With LDA, we obtain for a Pb3Sn2SSe4(100) slab (space group I4/mmm) (film thickness 8.5 Å) a CBM depth below vacuum of 3.86 eV.

With r²SCAN, we obtain for a KTl2Br3(010) slab (space group Immm) (film thickness 16.4 Å) a CBM depth below vacuum of 2.22 eV.

Calculations on the (100) surface of AgHg2AlSe4 (space group I-42m) (9.0 Å film) with r²SCAN yield a CBM depth below vacuum of 4.62 eV.

With r²SCAN, we obtain for a GaAlN2(100) slab (space group Pna21) (film thickness 8.2 Å) a CBM depth below vacuum of 3.32 eV.

With LAK, we obtain for a zinc-blende lithium chloride(110) slab (film thickness 15.4 Å) a CBM depth below vacuum of 1.46 eV.

Calculations on an AcBr2I(100) slab (space group Cmcm) (film thickness 9.6 Å) with PBEsol yield a CBM depth below vacuum of 2.93 eV.

With LDA, we obtain for a Li3Tl2Br5(010) slab (space group C2/m) (film thickness 8.3 Å) a CBM depth below vacuum of 2.84 eV.

With HSE06, we obtain for a (110)-oriented surface of strontium pyroniobate (Sr2Nb2O7) (space group C2/m) (film thickness 11.2 Å) a CBM depth below vacuum of 1.47 eV.

Calculations on a CaO3(100) slab (space group Aea2) (film thickness 11.3 Å) with PBEsol+D3(BJ) yield a CBM depth below vacuum of 2.31 eV.

With GAM, we obtain for a (110) slab of MgZnTe2 (thickness t ≈ 11 Å) a CBM depth below vacuum of 3.36 eV.

With r²SCAN, we obtain for a CsK2Cl3(010) slab (space group Immm) (film thickness 13.1 Å) a CBM depth below vacuum of 0.72 eV.

With HSE06@PBE, we obtain for an Al2GaPAs2(010) slab (space group Imm2) (film thickness 11.9 Å) a CBM depth below vacuum of 3.89 eV.

Calculations on a (100) slab of BaCdBiF (slab thickness of about 9 Å, indexed in the ordered cell, Bi atoms nearest the surface replaced with As) with HISS yield a CBM depth below vacuum of 1.78 eV.

Calculations on a full-Heusler Ba2AuSb(110) slab (film thickness 5.7 Å) with r2SCAN+D3(BJ) yield a CBM depth below vacuum of 2.38 eV.

With HSE06, we obtain for a GaAlB2P4(010) slab (space group Cm) (film thickness 7.0 Å) a CBM depth below vacuum of 4.53 eV.

With HSE06, we obtain for a CsCrSe2(11-20) slab (space group R-3m) (film thickness 7.7 Å) a CBM depth below vacuum of 2.67 eV.

With PBEsol, we obtain for a SrCaMgP2(110) slab (space group Cmc21) (film thickness 8.2 Å) a CBM depth below vacuum of 2.16 eV.

Calculations on a Mg2AgAlS4(100) slab (space group I-42m) (film thickness 14.2 Å) with HSE06 yield a CBM depth below vacuum of 4.44 eV.

With optB88-vdW, we obtain for a free-standing 2D crystal of YHBrI (space group P63mc) (2-layer slab) (remark: doubtful) a CBM depth below vacuum of 2.82 eV.

With r²SCAN, we obtain for a free-standing 2D crystal of CuBiSeTe a CBM depth below vacuum of 4.55 eV.

With HISS, we obtain for the (100) surface of LiInS2 (space group Pna21) (3.4 Å film) a CBM depth below vacuum of 3.20 eV.

With rev-vdW-DF2, we obtain for a Pb5Sn2S7(010) slab (space group P-1) (film thickness 13.0 Å) a CBM depth below vacuum of 3.72 eV.

Calculations on a SiSn(001) slab (space group P4322) (d_slab = 7.4 Å, hydrogen termination) with LAK yield a CBM depth below vacuum of 3.39 eV.

Calculations on a sheet of HgSe (space group Pnma) (3 layers) with HLE16 yield a CBM depth below vacuum of 5.44 eV.

With r²SCAN, we obtain for the (100) surface of Li2BaSiTe4 (space group I-42m) (3.7 Å film) a CBM depth below vacuum of 3.51 eV.

Calculations on a free-standing 2D crystal of Ag2TeI6 (space group P-31m) (1L) with rVV10 yield a CBM depth below vacuum of 4.58 eV.

With HSE06, we obtain for a TlCNS(010) slab (space group Pbcm) (film thickness 16.7 Å) a CBM depth below vacuum of 3.29 eV.

With r²SCAN, we obtain for a RbK4F5(010) slab (space group C2/m) (film thickness 7.6 Å) a CBM depth below vacuum of 0.40 eV.

Calculations on a CdZn4O5(100) slab (space group I-4) (film thickness 7.3 Å) with optPBE-vdW yield a CBM depth below vacuum of 5.23 eV.

Calculations on a NaClF2(10-10) slab (space group R-3m) (film thickness 8.6 Å) with HSE06 yield a CBM depth below vacuum of 4.33 eV.

With r2SCAN+D3(BJ), we obtain for a sheet of MgSn2O3 (space group Pmm2) (2 layers) (remark: doubtful) a CBM depth below vacuum of 1.82 eV.

With TM, we obtain for a (110) slab of K2Li2SnTe4 (slab thickness of about 9 Å, indexed in the ordered cell, Te atoms nearest the surface replaced with Se) a CBM depth below vacuum of 3.79 eV.